WO3 (space group No. 167)
functional: r2SCAN
calculated E_g: 1.2 eV
experiment: WO3 (P21/c): band gap = 2.76 eV